{"compound": "trigonal Cu2Zn", "space_group": "#164", "method": "rev-vdW-DF2", "theoretical band gap [eV]": 0.00}
{"compound": "cubic AgCd", "space_group": "#221", "method": "r2SCAN", "shear modulus [GPa]": 19, "Young's modulus [GPa]": 54}
{"compound": "orthorhombic BaZn5", "space_group": "#63", "method": "r2SCAN+rVV10", "shear modulus [GPa]": 36, "Young's modulus [GPa]": 90}
{"compound": "tetragonal HfTi2O6", "space_group": "#136", "method": "G0W0 with spin-orbit coupling", "theoretical band gap [eV]": 3.85}
{"compound": "monoclinic NaTa4O8", "space_group": "#8", "method": "r2SCAN", "volume [Å³/atom]": 12.1}
{"compound": "GeSiON2", "space_group": "Cm", "method": "evGW0", "theoretical band gap [eV]": 6.42}
{"compound": "monoclinic Sc5TaN6", "space_group": "#12", "method": "r2SCAN", "shear modulus [GPa]": 183, "Young's modulus [GPa]": 436}
{"compound": "Ti3Sn5S12", "space_group": "Pm", "method": "evGW0", "theoretical band gap [eV]": 1.25}